Computed values

ZnIn2Se3S (P1, #1)
functional: DFT-r2SCAN
fixed-lattice dE_VBM/dT at 300 K: 0.25 meV/K
zero-point shift ΔE_VBM without lattice expansion: 39 meV
electron–phonon renormalisation of the valence band maximum at 300 K with fixed lattice parameters: 95 meV

Ta9NbO25 (I-4, #82)
functional: DFT-r2SCAN
elastic modulus c16: -55.8 GPa